First-principles data

* low-density amorphous InGaZnO4 (5.53 g/cm³), O atom (bonded to 2 In and 2 Zn; 3.42 Å from the defect) at an O vacancy holding one H (charge -1; as H on metal; the missing O was bonded to 2 In and 1 Ga; nearest metals In at 1.9 Å, Ga at 1.9 Å, In at 2.1 Å, Zn at 3.9 Å and Zn at 3.9 Å): LAK on r²SCAN geometries (remark: such values missed their lab check; a learned potential made the glass; metals trap two of the electrons, and in HSE06 such forms are almost never as stable as charge +1) quadrupole coupling C_Q of ¹⁷O 2.62 MHz